Simulation summary

crystal  symmetry  experiment  method  result
LaGa₃SnS₇  No. 14  LaGa3SnS7 (monoclinic): density = 4.052 g/cm³ (from X-ray cell)  r2SCAN  energy above hull 4 meV/atom; cohesive energy 4.17 eV/atom; density 3.96 g/cm³; formation energy with spin-orbit coupling -1.132 eV/atom
AuAs₄  No. 14  -  r2SCAN  mean Bader charge (Au) -0.16 e; mean Bader charge (As) 0.04 e
SrPd  P63/mmc  -  r2SCAN  formation energy -0.59 eV per atom
ScZrB4  Immm  -  r2SCAN  elastic constant (C44) 226 GPa; elastic constant (C55) 227 GPa; elastic constant (C66) 252 GPa
HP-LaPtSn  -  -  r2SCAN  permittivity at 633 nm (ε1) -0.69; permittivity at 633 nm (ε2) 26
CaNiCuGa  R3m  -  r2SCAN  mean Bader basin volume (Ca) 15.1 Å³; mean Bader basin volume (Ni) 19.2 Å³; mean Bader basin volume (Cu) 18.8 Å³; mean Bader basin volume (Ga) 20.3 Å³
C₁₈H₁₈Cu₃N₁₈Na₂O₆  No. 2  -  r²SCAN+rVV10  volume 10.7 Å³ per atom
NdTl₃  No. 221  formation enthalpy = -39.82 kcal/mol, or -0.4317 eV/atom (AuCu3 type, 298 K, DTA)  r2SCAN  formation energy -0.39 eV per atom
RbAgHfS₃  No. 11  -  r2SCAN  distance to the next valence band 0.36 eV
K₃Cu₂MgCl₉  No. 164  -  r²SCAN shifted to the HSE06 gap  refractive index at long wavelengths 2.77; electronic permittivity 7.68; refractive index at 589 nm 0.72; birefringence at long wavelengths 0.604; birefringence at 589 nm 1.202; onset of direct absorption at 1 per μm 1.07 eV
V₆Fe₅Ni  No. 71  -  r2SCAN  nearest neighbours (V–Fe) 2.51 Å; nearest neighbours (V–Ni) 2.55 Å
BaMg5Si3  Cmcm  -  r2SCAN  bulk over shear modulus 1.44; longitudinal sound speed 5.94 km/s; transverse sound speed 3.57 km/s; mean sound speed 3.95 km/s; Debye temperature 412 K; minimum lattice thermal conductivity 0.90 W/(m K)